DFT results

GLLB-SC gives PbGe3SeSTe2 (space group Pm) a calculated band gap of 0.9 eV.